Calculated properties

crystal	symmetry	system	functional	remark	vertical emission energy if radiative (hole capture at charge -1) [eV]
bixbyite In$_{2}$O$_{3}$	Ia$\bar{3}$	silver at the indium position (Ag$_{In}$), In site surrounded by 6 O atoms averaging 2.19 Å away, m$_{tot}$(q = 0) = 0 μB, m$_{tot}$(q = -1) = 1 μB	r2SCAN	the host also self-traps holes; such energies were too low in their lab check	0.69